DFT results

- Ga2In2P2SbAs (Pmm2), superlattice period 3 + 3: GGA-PBE mean distance from Sb to its 4 nearest neighbours 2.718 Å
- AlGaSbAs (Pm), superlattice period 3 + 3: GGA-PBE mean distance from Sb to its 4 nearest neighbours 2.661 Å, mean distance from As to its 4 nearest neighbours 2.527 Å